First-principles data

With r²SCAN+U, we obtain for triclinic Fe3Cr2Ti(PO4)6 (P1, No. 1) a shear modulus of 46.9 GPa, a modulus of elasticity of 126 GPa, a Poisson's ratio σ of 0.35, a volumetric mass density of 3.42 g/cc, a B of 137 GPa and a universal anisotropy index (5G_V/G_R + K_V/K_R − 6) of 1.0.

Calculations on monoclinic Ce5AcN6 (C2/m, No. 12) with r2SCAN meta-GGA yield a mean net atomic charge of Ce from Bader analysis of 1.78 e, a mean net atomic charge of Ac from Bader analysis of 1.76 e and a mean net atomic charge of N from Bader analysis of -1.78 e.